Computed values

Ga vacancy in Sr2LaGaO5 (Fmmm) was studied in r²SCAN with HSE06 band edges (remark: further charges may be stable), where its (0/+) charge transition level above the VBM equals 0.66 eV, its (0/+) charge transition level below the CBM equals 4.33 eV, its (-/0) charge transition level above the VBM equals 0.85 eV, its (-/0) charge transition level below the CBM equals 4.14 eV, its (3-/-) charge transition level above the VBM equals 1.61 eV and its (3-/-) charge transition level below the CBM equals 3.38 eV.

A (310)-oriented surface of O₉P₂VZn₂ (I4cm) (top layer O, then O, O and ZnOP) was studied in r²SCAN+U, where its m_loc of the uppermost V sites equals 0.68 μB.

Within r²SCAN with HSE06 band edges, a nitrogen-on-oxygen substitution in wolframite-type gallium tantalate (Wyckoff site 4g, x = 0.27, y = 0.39, z = 0.42) is found to have a ZPL (e⁻ capture at q = 0) of 2.84 eV, a reorganisation energy λ for electron capture by a centre of charge 0 of 1.31 eV, an average phonon energy ⟨ħω⟩ for electron trapping at a defect of charge 0 of 58 meV, a Huang–Rhys factor (lower bound) for electron capture in the 0 charge state of 22.5, a classical activation energy for non-radiative electron capture by a centre of charge 0 of 0.45 eV and a PL peak position for radiative electron capture by the 0 charge state of 1.53 eV.

Within DFT-r2SCAN, a (110)-oriented surface of vanadium boride (V₃B₂) (P4/mbm) (top layer B, then V₂B₂) is found to have a work function Φ of 5.3 eV.

A neutral silicon vacancy in zirconium manganese silicide (ZrMnSi₂) (Immm) (Wyckoff position 4f at (0.26, 0.5, 0), in the Si-rich limit) was studied in DFT-r2SCAN, where its ΔE_f without atomic relaxation equals 2.30 eV and its change in total magnetic moment equals 0.0 μB.

The fluorine self-interstitial in AgBaFTe (P4/nmm) was studied in r²SCAN+rVV10 with HSE06 band edges, where its number of unpaired electrons in the 0 charge state equals 1 and its number of unpaired electrons in the -1 charge state equals 0.00.

Within DFT-r2SCAN, a (010)-oriented surface of ordered W₀.₇₅Mo₀.₂₅ (P2/m) (top layer 2 W, then WMo) is found to have a work function Φ of 4.9 eV.

Within r²SCAN with HSE06 band edges, an indium-on-silicon substitution in titanium platinum tin silicide (Ti₂Pt₂SnSi) (Pm) (Wyckoff position 1b at (0.62, 0.5, 0.37), most favourable chemical potential limit for the defect) is found to have a ΔE_f(q = 0) with the Fermi energy at the VBM of 0.43 eV and a ΔE_f(q = -1) with the Fermi energy at the VBM of 0.46 eV.

Within DFT-r2SCAN, the (010) surface of LuBiO4 (C2/c) (ending in 2 O over Lu) is found to have a surface formation energy of 1.0 J m-2.

Within DFT-HSE06, a defect pair of a sulfur-on-nitrogen substitution and an interstitial hydrogen atom in zinc-blende boron nitride (remark: shallow levels aren't counted) is found to have a lowest stable charge state of 0 e.

A vanadium-on-copper substitution in yttrium copper oxide (Y₃CuO₆) (P1̄) (chemical potentials set by the host's decomposition products) was studied in r²SCAN with HSE06 band edges (remark: further charges may be stable), where its defect formation energy at mid-gap equals 2.10 eV.

A lithium-on-magnesium substitution in ordered Mg₀.₅Zn₀.₅S (Pmc2₁) was studied in r²SCAN with HSE06 band edges, where its (-/0) charge transition level above the VBM equals 0.80 eV and its (-/0) charge transition level below the CBM equals 3.08 eV.

Cl on S's site in ZrP2S6 (P42/m) (site 8k at 0.21 0.31 0.18) was studied in DD-RSH-CAM, where its (-/+) charge transition level above the VBM equals 1.97 eV and its (-/+) charge transition level below the CBM equals 1.07 eV.

Within r²SCAN with HSE06 band edges, a lithium vacancy in AsInLi₄O₆ (C2) (2a site at (0, 0.29, 0)) (remark: further charges may be stable) is found to have a ZPL (e⁻ capture at q = 0) of 3.58 eV, a reorganisation energy λ for electron capture by a centre of charge 0 of 1.52 eV, an average phonon energy ⟨ħω⟩ for electron trapping at a defect of charge 0 of 64 meV, a Huang–Rhys factor (lower bound) for electron capture in the 0 charge state of 23.6, a classical activation energy for non-radiative electron capture by a centre of charge 0 of 0.70 eV and a PL peak position for radiative electron capture by the 0 charge state of 2.06 eV.

Within r²SCAN with HSE06 band edges, Al on Ge's site in Sr2GeO4 (Pna21) (site 4a at 0.24 0.72 0.49) is found to have a number of unpaired electrons in the +1 charge state of 0.00, a number of unpaired electrons in the 0 charge state of 1 and a number of unpaired electrons in the -1 charge state of 0.00.

The (001) surface of Zr2Ni2InSb (I-42d) (ending in Zr2InSb over 2 Ni, from the bulk band edges) was studied in DFT-r2SCAN, where its E_vac − E_VBM equals 4.4 eV.